DFT results

formula	symmetry	theory	formation enthalpy [eV per atom]
Cs2InAsTe	Ima2	r2SCAN+rVV10	-0.8
GaBiTe	R-3m	r2SCAN+rVV10	-0.2
Pt<sub>6</sub>SbAsTe<sub>2</sub>	R3m	r2SCAN+D4	-0.3
TlSbO<sub>2</sub>	C2/c	r2SCAN	-1.2
AlCo<sub>2</sub>Ge	Fm-3m	r2SCAN	-0.3
AgMgTmSb<sub>2</sub>	P3m1	r2SCAN+rVV10	-0.7
Hf<sub>2</sub>Be<sub>3</sub>O<sub>7</sub>	P-42<sub>1</sub>m	r2SCAN	-3.3
SrNaI<sub>2</sub>Br	Pnma	r2SCAN	-1.9